Simulation summary

Crystal, Space group, System, observed, Functional, Result
PtCrO4, No. 109, -, -, HSE06 hybrid DFT, calculated lowest direct bandgap 0.86 eV; density ρ 8.61 g/cm³; energy above the lowest-energy combination of other phases 38 meV per atom
zinc diarsenide (ZnAs2), No. 14, -, -, "a photovoltaic cell's simulation (drift-diffusion, with HSE06's gap and AMSET on r2SCAN's bands)", power conversion efficiency under 450 nm laser illumination 16.11 %; fill factor (FF) under a 450 nm laser 76 %; short-circuit current density Jsc normalized to laser irradiance at 450 nm 360 mA/W; open-circuit voltage (VOC) at a laser wavelength of 450 nm 0.59 V
lanthanum dititanate pyrochlore(211) surface, -, -, -, r2SCAN meta-GGA, surface formation energy 1.38 J m-2
KBa2IO6, No. 225, -, -, HSE06 hybrid DFT, calculated electronic band gap 4.97 eV
GeSiS3, No. 14, -, -, HSE06 hybrid DFT, ΔHf -0.53 eV/atom
betaII-lithium iron silicate, -, -, -, r2SCAN meta-GGA, max. atomic moment 3.26 μ_B; saturation magnetic polarisation Js 0.00 T; magnetic energy difference ΔE = E_other − EFM (lowest-energy other order) -7 meV per magnetic atom
pyroxene-type BiGaO3(101) surface, -, -, -, r2SCAN meta-GGA, surface formation energy 0.69 J m-2
Sn3S4, C2/m, -, -, r2SCAN+rVV10, ΔHf -0.47 eV/atom
NaTl3F6, No. 225, -, -, r2SCAN meta-GGA, calculated electronic band gap 4.05 eV
Na2CaI4, Cmmm, (111) surface, -, r2SCAN+rVV10, surface formation energy 0.29 J m-2
BaMg2P2(10-12) surface, No. 164, -, -, r2SCAN+rVV10, surface formation energy 0.85 J m-2
Ti3Mo3B4(120) surface, No. 38, -, -, r2SCAN meta-GGA, workfunction 4.47 eV
Cs3Co2F9, No. 15, -, -, HSE06 hybrid DFT, ΔHf -2.60 eV/atom
barium digermanide (BaGe2), No. 62, -, -, derived from G₀W₀@HSE06, ΔEg (G₀W₀ − HSE06) 0.25 eV
chalcopyrite AgGaSe2, I-42d, -, "density = 5.7 g/cm³ (chalcopyrite, 298 K), cohesive energy = 3.651 eV per atom (mass spectrometry)", r2SCAN meta-GGA, density ρ 5.60 g/cm³; energy above the lowest-energy combination of other phases -40 meV per atom; E_coh 3.23 eV/atom
Ti7Sn3H2, Cmmm, (010) surface, -, r2SCAN meta-GGA, surface formation energy 0.99 J m-2